Calculated properties

HSE06 on r2SCAN geometries run on amorphous-phase InGaZnO₄, O atom (bonded to 2 Ga and 1 Zn; 3.10 Å from the defect) at interstitial H (charge -1; as a hydroxyl; nearest metals Ga at 2.4 Å, Zn at 2.7 Å, In at 2.7 Å, Ga at 2.9 Å and Ga at 3.0 Å) (remark: such values missed their lab check; a learned potential made the glass; metals trap two of the electrons, and in HSE06 such forms are almost never as stable as charge +1; includes a lasting rearrangement of the glass) finished: quadrupole coupling C_Q of ¹⁷O = 6.14 MHz